the unimolecular decomposition of the free TeHBr cation to H + TeBr⁺ was studied in ωB97M-V//ωB97X-D3(BJ) (remark: not checked against measurements), where its dissociation energy (T = 0 K) equals 2.49 eV. the unimolecular decomposition of the free IrO₂Cl₂ cation to O + IrOCl₂⁺ was studied in ωB97M-V//ωB97X-D3(BJ) (remark: not checked against measurements; unsure, as CCSD(T) disagrees), where its dissociation energy (T = 0 K) equals 2.64 eV.